Calculated properties

Compound & Symmetry & Method & Average volume per atom [Å3/atom] \\
\hline
Fe$_2$PtNiSi$_4$ (iron platinum nickel silicide) & Amm2 & DFT (PBEsol) & 12.0 \\
Ca$_4$Nb$_2$O$_9$ (calcium niobium oxide) & P6$_3$/m & r2SCAN meta-GGA & 13.9 \\